Computed values

Within r2SCAN+rVV10+SOC, a scandium substitutional on zirconium (Sc(Zr)) (site 3 of 3) in Zr3SSe3Te2 in P3m1 (1 in 12) (remark: doubtful: it includes the strain energy of another functional's geometry) is found to have a substitution energy E_sub of -0.2 eV. A germanium substitutional on tellurium (Ge(Te)) in PtTe in R-3m (1 in 14) was studied in MACE-MPA-0 (machine-learned potential) (remark: doubtful: it includes the strain energy of another functional's geometry), where its substitution energy E_sub equals 0.3 eV. Ge substituting for P (site 2 of 3) in GaAl5P6 in P31m (1 in 18) was studied in HSE06 (remark: doubtful: it includes the strain energy of another functional's geometry), where its substitution energy E_sub equals 3.0 eV. An aluminum substitutional on nickel (Al(Ni)) in Ni3Mg2B in R-3m (1 in 12) was studied in MACE-MPA-0 (machine-learned potential), where its substitution energy E_sub equals -0.1 eV.